DFT results

The (110) surface of Nb2WMo2 (C2/m) (8.5 Å film) was studied in PBEsol, where its density of electronic states g(E) within roughly 0.2 eV on either side of the Fermi level equals 0.825 states/eV per atom.

Within LDA, PdCoO2 delafossite(11-20) (d_slab = 7.2 Å) is found to have a density of electronic states g(E) within roughly 0.2 eV on either side of the Fermi level of 0.638 states/eV per atom.

ordered Hf0.5Zr0.5(11-20) (P-6m2) (d_slab = 8.0 Å) was studied in PBE (remark: doubtful), where its density of electronic states g(E) within roughly 0.2 eV on either side of the Fermi level equals 0.941 states/eV per atom.

heazlewoodite (Ni3S2) was studied in RPBE, where its density of electronic states g(E) within roughly 0.2 eV on either side of the Fermi level equals 0.426 states/eV per atom.

Within r²SCAN, ThSbTe (P4/nmm) is found to have a density of electronic states g(E) within roughly 0.2 eV on either side of the Fermi level of 0.439 states/eV per atom.

Within PBE+D3, LaCuSb2 (P4/nmm) is found to have a density of electronic states g(E) within roughly 0.2 eV on either side of the Fermi level of 0.298 states/eV per atom.

α-Fe(110) (d_slab = 9.8 Å) was studied in PBE, where its density of electronic states g(E) within roughly 0.2 eV on either side of the Fermi level equals 1.122 states/eV per atom, its DOS spin polarization near E_F equals 14.65 % and its highest spin magnetic moment among all atomic sites equals 2.607 Bohr magnetons.

RhCo2Pt3(101) (P4/mmm) (d_slab = 10.6 Å) was studied in LDA, where its density of electronic states g(E) within roughly 0.2 eV on either side of the Fermi level equals 1.563 states/eV per atom, its DOS spin polarization near E_F equals -25.65 % and its highest spin magnetic moment among all atomic sites equals 2.002 Bohr magnetons.

TaW2Mo2(100) (C2/m) (d_slab = 19.4 Å) was studied in rev-vdW-DF2, where its density of electronic states g(E) within roughly 0.2 eV on either side of the Fermi level equals 0.626 states/eV per atom.

Within BLYP, CoCu3 (Pmmm) is found to have a density of electronic states g(E) within roughly 0.2 eV on either side of the Fermi level of 0.828 states/eV per atom, a mean magnitude of the group velocity on the Fermi surface of 3.109 10⁵ m/s, a DOS spin polarization near E_F of -63.43 % and a highest spin magnetic moment among all atomic sites of 1.464 Bohr magnetons.

The (100) surface of CoCu4 (C2/m) (14.6 Å film) was studied in PBE, where its density of electronic states g(E) within roughly 0.2 eV on either side of the Fermi level equals 0.743 states/eV per atom, its DOS spin polarization near E_F equals -54.48 % and its highest spin magnetic moment among all atomic sites equals 1.562 Bohr magnetons.

The (111) surface of L12 HfAl3 (Pm-3m) (21.1 Å film) was studied in PBE, where its density of electronic states g(E) within roughly 0.2 eV on either side of the Fermi level equals 0.401 states/eV per atom.

Within r²SCAN, C14 Laves phase ZrRu2(10-10) (d_slab = 13.3 Å) is found to have a density of electronic states g(E) within roughly 0.2 eV on either side of the Fermi level of 1.212 states/eV per atom.

LaMnRuSi2(100) (I-4m2) (d_slab = 4.1 Å) was studied in WC, where its density of electronic states g(E) within roughly 0.2 eV on either side of the Fermi level equals 0.877 states/eV per atom, its DOS spin polarization near E_F equals -10.26 % and its highest spin magnetic moment among all atomic sites equals 3.452 Bohr magnetons.

Within PBE, rhombohedral Sb(10-11) (d_slab = 10.8 Å) (remark: doubtful) is found to have a density of electronic states g(E) within roughly 0.2 eV on either side of the Fermi level of 0.147 states/eV per atom.

Within PBE, Ti2AgCu (P4mm) is found to have a density of electronic states g(E) within roughly 0.2 eV on either side of the Fermi level of 0.580 states/eV per atom and a mean magnitude of the group velocity on the Fermi surface of 3.845 10⁵ m/s.

TiMnZnPb (Pmm2) was studied in PBEsol, where its density of electronic states g(E) within roughly 0.2 eV on either side of the Fermi level equals 0.832 states/eV per atom, its DOS spin polarization near E_F equals 4.28 % and its highest spin magnetic moment among all atomic sites equals 3.008 Bohr magnetons.

Within LDA, a 2D slab of MnTiSe3 (R3m) (1-layer) (remark: not the ground state) is found to have a density of electronic states g(E) within roughly 0.2 eV on either side of the Fermi level of 0.642 states/eV per atom, a DOS spin polarization near E_F of 48.57 % and a highest spin magnetic moment among all atomic sites of 4.266 Bohr magnetons.

TiRu2Al(110) (P4/mmm) (d_slab = 8.5 Å) was studied in PBE, where its density of electronic states g(E) within roughly 0.2 eV on either side of the Fermi level equals 0.675 states/eV per atom.

A (100) film of Mo2SiGe (about 10 Å thick, with W for the outermost Mo) was studied in PBEsol, where its density of electronic states g(E) within roughly 0.2 eV on either side of the Fermi level equals 0.735 states/eV per atom.

MnFeNi2 (I-4m2) was studied in PBE, where its density of electronic states g(E) within roughly 0.2 eV on either side of the Fermi level equals 0.757 states/eV per atom, its mean magnitude of the group velocity on the Fermi surface equals 2.927 10⁵ m/s, its DOS spin polarization near E_F equals -32.86 % and its highest spin magnetic moment among all atomic sites equals 3.255 Bohr magnetons.

A (001) film of WMo (about 13 Å thick ({110} on the underlying cubic axes), with Nb for the outermost Mo) was studied in PBEsol (remark: doubtful: the average over energy may be far from the value at the Fermi level itself, and can even change the other way), where its density of electronic states g(E) within roughly 0.2 eV on either side of the Fermi level equals 0.728 states/eV per atom.

Within PBE, the (0001) surface of Au2Cu (P-3m1) (13.3 Å film) is found to have a density of electronic states g(E) within roughly 0.2 eV on either side of the Fermi level of 0.289 states/eV per atom.

Within PBE+D3(BJ), a 2D slab of ordered PtSSe0.5Te0.5 (P3m1) (3-layer-thick film) is found to have a density of electronic states g(E) within roughly 0.2 eV on either side of the Fermi level of 0.201 states/eV per atom.

CoB(100) (Pnma) (d_slab = 10.2 Å) was studied in rVV10 (remark: doubtful), where its density of electronic states g(E) within roughly 0.2 eV on either side of the Fermi level equals 0.588 states/eV per atom.

VPtSe2Te2 (Cm) was studied in vdW-DF-cx, where its density of electronic states g(E) within roughly 0.2 eV on either side of the Fermi level equals 0.499 states/eV per atom, its DOS spin polarization near E_F equals 40.26 % and its highest spin magnetic moment among all atomic sites equals 1.118 Bohr magnetons.

monoclinic NiTi(010) (d_slab = 9.9 Å) was studied in PBEsol, where its density of electronic states g(E) within roughly 0.2 eV on either side of the Fermi level equals 1.015 states/eV per atom.

IrPdGe(100) (P4/nmm) (d_slab = 9.7 Å) was studied in r²SCAN, where its density of electronic states g(E) within roughly 0.2 eV on either side of the Fermi level equals 0.600 states/eV per atom.

RhCo(10-10) (R-3m) (d_slab = 4.6 Å) was studied in PBE, where its density of electronic states g(E) within roughly 0.2 eV on either side of the Fermi level equals 1.502 states/eV per atom, its DOS spin polarization near E_F equals -27.61 % and its highest spin magnetic moment among all atomic sites equals 2.033 Bohr magnetons.

AgCu2Sn(001) (Cmcm) (d_slab = 11.0 Å) was studied in PBEsol, where its density of electronic states g(E) within roughly 0.2 eV on either side of the Fermi level equals 0.348 states/eV per atom.

hexagonal close-packed Ti was studied in PBEsol, where its density of electronic states g(E) within roughly 0.2 eV on either side of the Fermi level equals 1.085 states/eV per atom and its mean magnitude of the group velocity on the Fermi surface equals 2.742 10⁵ m/s.

Within PBE, a slab cut parallel to the (10-10) plane of Pt2Al3 (thickness of about 11 Å, with substitution of the outermost Al by Ti) is found to have a density of electronic states g(E) within roughly 0.2 eV on either side of the Fermi level of 0.558 states/eV per atom.